First-principles data

We ran B2GP-PLYP-D3(BJ)//ωB97X-D3(BJ) on cleavage of the C2H–CN bond in gas-phase HC3N (parent molecule: cyanoacetylene) (remark: not checked against measurements) and found that its bond cleavage energy at 0 K is 6.86 eV. When a Ga atom (with a share of the trapped electrons; neighbours O at 1.94, 1.94, 1.96 and 2.03 Å; nearest metal Ga at 2.49 Å; 2.66 Å from the defect) at an O vacancy holding one H (charge -1; as H on metal; the missing O was bonded to 2 Ga and 1 Zn; nearest metals Ga at 1.9 Å, Zn at 2.1 Å, Ga at 2.7 Å, Ga at 3.1 Å and Zn at 3.4 Å) in amorphous InGaZnO4 is calculated with DFT-r2SCAN (remark: such values missed their lab check; a learned potential made the glass; it may ionize in a larger cell; metals trap two of the electrons, and in HSE06 such forms are almost never as stable as charge +1), the nuclear quadrupole coupling constant C_Q of ⁷¹Ga is -16.8 MHz and the quadrupolar asymmetry parameter η_Q is 0.51. When Ru diffusion via vacancies in NbN in P-6m2, hexagonal (substitutional on the N site, paired with V_N) is calculated with DFT-r2SCAN, the Bader charge of Ru in the lowest-energy configuration is -1.27 e, the magnetic moment of the ruthenium atom in the minimum-energy configuration is 0.0 Bohr magnetons, the relaxation volume in the lowest-energy state is 14.5 Å³, the shortest Ru-N distance in the lowest-energy state is 2.24 Å and the shortest Ru-Nb distance in the lowest-energy state is 2.26 Å. We ran transition-state theory on r2SCAN+rVV10 on (cyclopentadienyl)tris(dimethylamido)hafnium adsorbed on a full inhibitor layer of benzotriazole (bound by benzotriazole → C6H4N3* + ½ H2; 4.7 per nm²) on bare Cu(111) (1.48 nm² cell, gas at 10 Pa) (remark: not checked against measurements; with estimated vibrations) and found that its log₁₀ of the equilibrium fractional surface coverage of the undissociated molecule at 250 °C, reactions excluded is -9.9.